DFT results

formula & case & functional & remark & core-level Al 2p3/2 binding-energy shift (relative to Al bonded to 3 C in gaseous AlMe3) [eV] \\
\hline
clean amorphous Al2O3 surface & Al atom (bonded to 3 C, and to O of the surface) of intact adsorbed AlMe3, surface coverage 0.90 nm⁻² & HSE06 ΔSCF on r2SCAN+rVV10 geometries & not checked against measurements; one small patch, and a learned potential made the glass; at best metastable, as a reacted form is lower & -0.32 \\